Computed values

Q: What does r2SCAN give for Y2Ir4CuGe3 in P-4m2?
A: The (ρλ)_max (worst transport axis) is 31.2 ×10⁻¹⁶ Ω m².